Compound & Symmetry & Theory & Remark & Total-energy difference E − E(ordered R-3m) [meV per atom] \\
\hline
Pb2SSe & Fd-3m & DFT (LDA) & doubtful: it includes the strain energy of another functional's geometry & 0.116 \\
ordered Mg0.5Zn0.5O & P4/mmm & DFT-PBEsol & doubtful: it includes the strain energy of another functional's geometry & -5.226 \\
Nb2CN & Fd-3m & DFT-r2SCAN & doubtful & 7.553 \\
PdPt & Imma & EAM (force field) & - & 7.480 \\
CoFe & Fd-3m & r2SCAN+rVV10 & doubtful: it includes the strain energy of another functional's geometry & 11.17 \\
ordered Sc0.5In0.5N & Fd-3m & PBE0+D3(BJ) & doubtful: it includes the strain energy of another functional's geometry & 3.045 \\